Calculated properties

At the DFT (PBEsol) level, MnFe$_3$PtNi (Pmm2) (remark: doubtful) shows a bulk modulus of 201 GPa.